DFT results

RbNa2 (space group P-3m1, #164) / PBEsol / bulk elastic modulus: 5 GPa
NiIr3 (space group P4/mmm) / LDA / bulk elastic modulus: 360 GPa